Computed values

We ran r2SCAN on ordered CaIn0.5Al0.5 in P4/mmm and found that its Im ε_inter at ħω = 0.5 eV is 3.5, its Im ε_inter at ħω = 0.75 eV is 4.6, its Im ε_inter at ħω = 1 eV is 11, its Im ε_inter at ħω = 1.25 eV is 13, its Im ε_inter at ħω = 1.5 eV is 19 and its Im ε_inter at ħω = 2 eV is 14.